HSE06-D3(BJ)//r2SCAN+rVV10 run on β-ZrF4(100) carrying one extra ZrF4 formula unit, reaction Zr* + 4 F* + 2 HBr(g) → ZrF2Br2(g) + 2 HF(g) at the added Zr atom (originally bonded to 6 F), 1.54 nm² supercell (remark: r2SCAN+rVV10 missed its lab check on which materials etch) finished: overall reaction energy per atom removed = 1.87 eV